Simulation summary

CH3CHCH2 adsorbed on Al-terminated NiAl(100) by rev-vdW-DF2 → shortest C–Al bond length between adsorbate and surface 2.02 Å, d_max(C-H) within the adsorbate 1.11 Å, max. C-C bond length (adsorbate) 1.55 Å
ring fragment cyclo[CCCHCHCH] on Al-terminated D0_23-ZrAl3(110) by rev-vdW-DF2 → shortest C–Al bond length between adsorbate and surface 2.02 Å, shortest C–Zr bond length between adsorbate and surface 2.50 Å, max. C-C bond length (adsorbate) 1.47 Å, d_max(C-H) within the adsorbate 1.10 Å
Ru(acac)3 adsorbed on Al-terminated RuAl(100) precovered with 2.5 CH3 per nm², 1.61 nm² cell, acac: acetylacetonate by rev-vdW-DF2 → shortest C–Al bond length between adsorbate and surface 2.15 Å, shortest O–Al bond length between adsorbate and surface 1.84 Å, max. C-C bond length (adsorbate) 1.53 Å, d_max(Ru-O) within the adsorbate 2.35 Å, d_max(C-O) within the adsorbate 1.46 Å
adsorbed CH3CH2CH on Al-terminated Ni2Al3(10-11) by rev-vdW-DF2 → shortest C–Al bond length between adsorbate and surface 2.04 Å, d_max(C-H) within the adsorbate 1.11 Å, max. C-C bond length (adsorbate) 1.53 Å
CH2CHCHC adsorbed on Al/Cu-terminated θ-CuAl2(101) by rev-vdW-DF2 (remark: the surface itself rearranges) → shortest C–Al bond length between adsorbate and surface 1.99 Å, shortest C–Cu bond length between adsorbate and surface 2.29 Å, max. C-C bond length (adsorbate) 1.49 Å, d_max(C-H) within the adsorbate 1.11 Å
CH3 adsorbed on Al-terminated Al3Ta(110) precovered with 8.6 CH3 per nm², 1.4 nm² cell by rev-vdW-DF2 (remark: the layer has a lower arrangement that the search missed) → shortest C–Al bond length between adsorbate and surface 2.02 Å, d_max(C-H) within the adsorbate 1.10 Å
CH2C(ads) on (Al,Rh)-terminated RhAl(110) with AlCl(ads) already present at 4.9 nm⁻², surface cell area 1.01 nm² by rev-vdW-DF2 → shortest C–Al bond length between adsorbate and surface 1.94 Å, shortest C–Rh bond length between adsorbate and surface 2.15 Å, C–C bond length in the adsorbate 1.39 Å, length of the C–H bond in the adsorbed state 1.10 Å
adsorbed CNH2 on the Al/Cu-terminated (001) facet of the η2 phase of CuAl (lattice parameters a > c > b) by rev-vdW-DF2 → shortest C–Al bond length between adsorbate and surface 2.00 Å, shortest C–Cu bond length between adsorbate and surface 2.24 Å, shortest N–Al bond length between adsorbate and surface 2.03 Å, length of the C–N bond in the adsorbed state 1.52 Å, length of the N–H bond in the adsorbed state 1.03 Å
CH3 adsorbed on Al-terminated γ-TiAl(110) precovered with 4.4 Al(CH3) per nm², surface cell area 1.37 nm² by rev-vdW-DF2 → shortest C–Al bond length between adsorbate and surface 2.04 Å, length of the C–H bond in the adsorbed state 1.10 Å